A palladium atom occupying a nickel lattice site (Pd_Ni) in β-NiAs2 (1 in 8) was studied in PET-OMat-S (machine-learned potential), where its substitution energy E_sub equals 0.0 eV.
ordered Zr0.5Ti0.5Si2 (#38) was studied in DFT-LDA (remark: doubtful: it includes the strain energy of another functional's geometry), where its formation enthalpy equals -0.7 eV per atom.
the (100) δ-Ni3Nb surface (8.4 Å film) was studied in r2SCAN meta-GGA, where its average distance from each atom to its closest neighbor equals 2.493 Å, its slab thickness between the outermost nuclei equals 6.275 Å and its minimum atomic pair distance r_min equals 2.420 Å.
Within PET-OMAD-S (machine-learned potential), Al2NP (#160) is found to have a C44 of 53.33 GPa.